Computed values

[r²SCAN] monoclinic ordered Hf0.5Ti0.5O2 (P21/c, No. 14): shear modulus = 113 GPa, Young's modulus = 291 GPa
[r²SCAN] tetragonal DyYbMg4Cd2 (P-4m2, No. 115): shear modulus = 29 GPa, Young's modulus = 72 GPa
[r²SCAN] tetragonal lithium indium oxide: shear modulus = 61 GPa, Young's modulus = 155 GPa
[r²SCAN] cubic MgSc3N3 (I-43m, No. 217): shear modulus = 107 GPa, Young's modulus = 257 GPa
[r²SCAN] tetragonal Sr2VMoO6 (P4/mmm, No. 123): shear modulus = 103 GPa, Young's modulus = 261 GPa
[r²SCAN] trigonal Ba3Ga2Ge4 (P31m, No. 157): shear modulus = 35 GPa, Young's modulus = 84 GPa
[r2SCAN+rVV10] kesterite Ag2ZnSnTe4: shear modulus = 15 GPa, Young's modulus = 41 GPa
[r2SCAN+D4] rhombohedral NbSi2P4 (R3m, No. 160): shear modulus = 37 GPa, Young's modulus = 89 GPa